Calculated properties

PtAg5 [P-62m, #189], (10-10) facet, 12.8 Å thick film; DFT-PBEsol; workfunction: 4.45 eV